Simulation summary

Crystal  Symmetry  System  Theory  Remark  E_surf [J m⁻²]
Li2Mo3Se4  P1  (100) surface  DFT (r2SCAN)  -  0.40
(001)-oriented TiAl3-type Ga₃Ta surface  -  -  DFT (r2SCAN)  -  1.36
(130)-oriented weberite-type Ag₂O₇Te₂ surface  -  -  DFT (r2SCAN)  -  0.88
(110)-oriented AlBCuN₄P surface  I4̄  -  r²SCAN+rVV10  may be polar  2.49
(331)-oriented Cu₂P surface  Fm3̄m  -  DFT (r2SCAN)  -  0.95
Sm₂Zr₂O₇ (samarium zirconate)  Fd3̄m  (111) slab  DFT (r2SCAN)  may be polar  1.66
(100)-oriented BaCa₄Cu₂N₄ surface  P4/ncc  -  DFT (r2SCAN)  -  0.78
(202̄1)-oriented Ga₃Pa surface  P6₃/mmc  -  DFT (r2SCAN)  -  1.28
(100)-oriented F₁₂LiMg₄Rh surface  I4₁md  -  DFT (r2SCAN)  -  0.86
(210)-oriented B₂GeRe₅Ta₂ surface  P4/mbm  -  DFT (r2SCAN)  -  2.86
Hf2RuPdAs2  I-42d  (100) surface  DFT (r2SCAN)  -  1.81
(010)-oriented Ge₂NaPd₃ surface  Imma  -  DFT (r2SCAN)  -  1.04
(101)-oriented CuLuS₄Th surface  P4₁22  -  DFT (r2SCAN)  -  0.70
(213̄0)-oriented BeCu₃Mg₂ surface  P6₃/mmc  -  DFT-PBEsol  -  1.63
farringtonite Mg3(PO4)2  P21/c  (100) surface  DFT (r2SCAN)  -  0.96
(110)-oriented Bi₂Ca₂O₇ surface  Pnma  -  DFT (r2SCAN)  -  0.77